| Compound | Symmetry | Case | Functional | Remark | Result |
|---|---|---|---|---|---|
| amorphous In-Ga-Zn oxide (In:Ga:Zn = 1:1:2) | - | O atom (bonded to 3 In and 1 Zn; 3.48 Å from the defect) at interstitial H (charge -1; as H on metal; nearest metals Ga at 1.6 Å, Zn at 1.9 Å, Zn at 2.3 Å, In at 3.0 Å and Zn at 3.2 Å) | r²SCAN | not checked against measurements; a learned potential made the glass; usually not the lowest form at this charge; includes a lasting rearrangement of the glass; without the cell's charged background, about 0.2 eV higher per unit of positive charge; with the core hole its sign may differ | initial-state oxygen 1s core-electron binding energy minus its mean value in the film without defects 0.28 eV; change in the atom's initial-state O 1s binding energy on introducing the defect 0.02 eV |
| a free-standing (101) film of 7 cation layers cut from polar orthorhombic (Pca21) HfO2 | - | polar axis c, bare | LDA on r2SCAN+rVV10 geometries | not checked against measurements; includes the effect of the field from its faces' net charge; it may have no barrier to the lower form; only metastable | slab energy in excess of the bulk crystal divided by the total area of both surfaces 2.172 J/m²; excess energy over the monoclinic bulk crystal (space group P21/c) 753.5 meV per cation |
| reaction [Sr(H<sub>2</sub>O)<sub>9</sub>]²⁺ + C<sub>2</sub>H<sub>3</sub>O<sub>2</sub>⁻ ⇌ [Sr(C<sub>2</sub>H<sub>3</sub>O<sub>2</sub>)(H<sub>2</sub>O)<sub>8</sub>]⁺ + H<sub>2</sub>O in aqueous solution | - | ligand, in any protonation state: acetate | PBE0-D3(BJ)/SMD//B3LYP-D4 with no outer waters | the same calculation in ωB97M-V/SMD missed its lab check; the method's mean absolute error on like measurements is 8.8 log units | log₁₀ K<sub>bind</sub> (25 °C) 3.0 |
| bare C54 TiSi<sub>2</sub>(001) surface | - | reaction HfCp(NMe2)3 → Hf(C5H5)(NMe2)2* + NMe2* (HfCp(NMe2)3 = (cyclopentadienyl)tris(dimethylamido)hafnium), A = 1.57 nm² per cell | rev-vdW-DF2//r2SCAN+rVV10 | r2SCAN+rVV10 missed its lab check on barriers; a higher saddle may lie on the way; other bonds change too; the slab has a lower form | TS energy relative to separated reactants -2.16 eV; largest E<sub>a</sub> from a path minimum 0.07 eV |
| TaSi<sub>2</sub> | P6<sub>2</sub>22 | interstitial Li | RPBE on r2SCAN geometries | not checked against measurements | impurity formation energy of Li with μ_Li = E<sub>bulk</sub>(Li) 2.67 eV |
| wurtzite Zn<sub>0.67</sub>Mg<sub>0.33</sub>O with aluminum substituted on 12.5% of cation sites and a compensating cation-vacancy concentration of 6.25% of cation sites | - | no applied stress, one SQS realization with cell contents Zn<sub>23</sub>Mg<sub>16</sub>Al<sub>6</sub>O<sub>48</sub> | r2SCAN+rVV10 | this method missed its lab check | optical dielectric constant normal to the c-axis 3.36; high-frequency relative permittivity ε<sub>∞</sub> along c 3.43 |
| gaseous InMeI | - | name: iodo(methyl)indium | ωB97X-D3(BJ) | - | In–C distance 2.189 Å; In–I distance 2.667 Å; ∠C–In–I 115 degrees |
| low-density a-InGaZnO<sub>4</sub> (ρ = 5.53 g/cm³) | - | O atom (bonded to 2 In and 1 Ga at 1.84 to 2.11 Å), pristine, quenched model 8 | HSE06 on r2SCAN geometries | such values missed their lab check; a learned potential made the glass | C_Q (e²qQ/h) of ¹⁷O 5.63 MHz |
| free pair of neutral selenium and rubidium atoms | - | lowest-lying state found, central collision (b = 0), energy in the centre-of-mass frame | scalar-relativistic r2SCAN | not checked against measurements | r<sub>min</sub> at 1 eV 2.083 Å; r<sub>min</sub> at 3 eV 1.958 Å; r<sub>min</sub> at 10 eV 1.717 Å; r<sub>min</sub> at 30 eV 1.433 Å; r<sub>min</sub> at 100 eV 1.127 Å; r<sub>min</sub> at 300 eV 0.855 Å |
| YSi | Cmcm | randomly placed Si vacancies, concentration 12% on the silicon sublattice, 6.2 per 100 sites overall | GGA-PBEsol | - | root-mean-square displacement of atoms from their ideal lattice positions 0.06 Å; largest principal strain against the perfect crystal at equal volume (in any cell, uncertain by up to 2 points) 1.9 % |
| Cu vacancy on Al-terminated θ-CuAl2(001) | - | ideal bulk truncation, energetically most favorable termination | RPBE | the same calculation in r2SCAN missed its lab check on pure metals' adatoms; its lowest form is Al vacancy plus Al on Cu's site | migration energy 0.59 eV; ΔE<sub>f</sub> + ΔE<sub>m</sub> for diffusive transport, stoichiometric crystal at 300 °C 1.33 eV; saddle-point energy relative to the unreconstructed defect 0.55 eV |
| C_i (intralayer) in free-standing monolayer 2H-MoS<sub>2</sub> | - | - | dielectric-dependent range-separated hybrid r2SCAN | the same atoms are lower as another defect; such values missed their lab check | (−/0) defect level above the top of the valence band 2.37 eV; (−/0) defect level below the bottom of the conduction band 0.38 eV; ε(0/-1) vs. vacuum -4.29 eV |
| pseudomorphic Re on Cu(100) | - | - | GGA-PBEsol | the same calculation in r2SCAN+rVV10 missed its lab check on wetting; a stack has a lower form in a 2×2 cell | differential formation energy per atom of monolayer 1, unstrained bulk metal reference (wetting if negative) 1.21 eV; formation energy per atom of monolayer 2 relative to the unstrained bulk metal 0.85 eV; formation energy per atom of monolayer 3 relative to the unstrained bulk metal 0.33 eV; Δγ for the first monolayer, bulk-metal reference 3.05 J/m²; monolayer binding energy per adatom, relative to atoms in vacuum, for the first ML (> 0 if bound) 7.58 eV; subsurface burial energy of the first monolayer, per atom (negative if burial is favored) -0.36 eV |
| MoPt2Si3 | Pmc21 | r2SCAN structure, axes a < c < b | r2SCAN + Boltzmann transport with a constant relaxation time | this method missed its lab check on Hall coefficients for a constant mean free path; so anisotropic that a polycrystal's value can lie far from the mean | weak-field ordinary Hall coefficient at 295 K with the magnetic field along the a axis -6.26 ×10⁻¹⁰ m³/C; weak-field ordinary Hall coefficient at 295 K with the magnetic field along the b axis 1.53 ×10⁻¹⁰ m³/C; ordinary part of the weak-field Hall coefficient at 295 K for H//c (R<sub>H</sub> < 0 if electron-like) 1.55 ×10⁻¹⁰ m³/C; orientation-averaged normal Hall coefficient at 295 K (low field, negative for n-type conduction) -1.06 ×10⁻¹⁰ m³/C |
| clean (111) surface of aluminum | - | F atom (in F5W; bonded to W, and to Al of the surface; one of 2 alike) of reacted WF6 (split into F5W (on Al) and F (on Al)), adsorption density 0.91 nm⁻² | r2SCAN+rVV10 | other products may be lower | d(F–W) 2.29 Å; d(F–Al_surf) 1.75 Å; height h above the top non-H atom of the adsorbate-free slab 2.0 Å |
| CoSi<sub>2</sub> | Fm-3m | free-standing 1.84 nm thick (111) film, 18 atomic planes, both sides ending in Si 0.77 Å above the adjacent Co plane as cut, ordered H overlayer adsorbed on the upper side at 8.2 atoms nm⁻², current in the [10-1] direction at 300 K | RPBE on rescaled r2SCAN geometries | not checked against measurements | ballistic conductance per unit width at E − E<sub>F</sub> = -0.2 eV 17.7 G₀/nm; ballistic conductance per unit width at E − E<sub>F</sub> = -0.1 eV 16.2 G₀/nm; ballistic conductance per unit width at E − E<sub>F</sub> = +0.1 eV 15.3 G₀/nm; ballistic conductance per unit width at E − E<sub>F</sub> = +0.2 eV 14.1 G₀/nm |